{"compound": "Bi1 O4 Y1", "space_group": "I41/a", "system": "hole carriers", "method": "HSE06 with spin–orbit coupling", "S (300 K, doping 1e+18 cm⁻³) [μV/K]": 812, "S (300 K, doping 1e+19 cm⁻³) [μV/K]": 614, "S (300 K, doping 1e+20 cm⁻³) [μV/K]": 417, "S (300 K, doping 1e+21 cm⁻³) [μV/K]": 229}
{"compound": "BaCd2Ge2", "space_group": "I4/mmm", "system": "electrons", "method": "r²SCAN with spin–orbit coupling", "remark": "The undoped crystal's own electrons and holes change the coefficient by 10 μV/K or more up to 10²¹ per cm³ at 300 K, up to 10²¹ at 600 K and up to 10²¹ at 900 K, and the second set's often at heavier doping and lower temperature too. Those values, of which some even have their sign reversed, hang on the overlap, and on giving electrons and holes the same relaxation time. r2SCAN can close a real gap", "S (300 K, doping 1e+18 cm⁻³) [μV/K]": 2, "S (300 K, doping 1e+19 cm⁻³) [μV/K]": 2, "S (300 K, doping 1e+20 cm⁻³) [μV/K]": -1, "S (300 K, doping 1e+21 cm⁻³) [μV/K]": -16}
{"compound": "Hg1 P2", "space_group": "R3m", "system": "hole carriers", "method": "HSE06 with spin–orbit coupling", "S (300 K, doping 1e+18 cm⁻³) [μV/K]": 699, "S (300 K, doping 1e+19 cm⁻³) [μV/K]": 501, "S (300 K, doping 1e+20 cm⁻³) [μV/K]": 302, "S (300 K, doping 1e+21 cm⁻³) [μV/K]": 104}
{"compound": "Mg3 Te4 Zn1", "space_group": "P-43m", "system": "n-type carriers", "method": "r²SCAN with spin–orbit coupling", "S (300 K, doping 1e+18 cm⁻³) [μV/K]": -361, "S (300 K, doping 1e+19 cm⁻³) [μV/K]": -176, "S (300 K, doping 1e+20 cm⁻³) [μV/K]": -53}